DFT results

r²SCAN shifted to the HSE06 gap run on La2O14STe4 [P-1, triclinic] finished: static refractive index n(0) = 1.95, electronic part of the relative permittivity (ε_el) = 3.79, refractive index n (λ = 589 nm) = 1.99, long-wavelength birefringence = 0.104, refractive-index anisotropy at 589 nm = 0.115, Abbe number = 30
r²SCAN+rVV10 shifted to the HSE06 gap run on C16H13Br4N [P-1, triclinic] finished: static refractive index n(0) = 1.89, electronic part of the relative permittivity (ε_el) = 3.57, refractive index n (λ = 589 nm) = 1.97, long-wavelength birefringence = 0.547, refractive-index anisotropy at 589 nm = 0.662, Abbe number = 14
r²SCAN shifted to the HSE06 gap run on K2Al2O3F2 [C2/m] finished: static refractive index n(0) = 1.48, electronic part of the relative permittivity (ε_el) = 2.18, refractive index n (λ = 589 nm) = 1.49, long-wavelength birefringence = 0.006, refractive-index anisotropy at 589 nm = 0.006, Abbe number = 71
r²SCAN+U+rVV10 shifted to the HSE06 gap run on Cl8Np2V [C2/m, monoclinic] finished: static refractive index n(0) = 1.91, electronic part of the relative permittivity (ε_el) = 3.66, refractive index n (λ = 589 nm) = 1.96, long-wavelength birefringence = 0.149, refractive-index anisotropy at 589 nm = 0.191, Abbe number = 22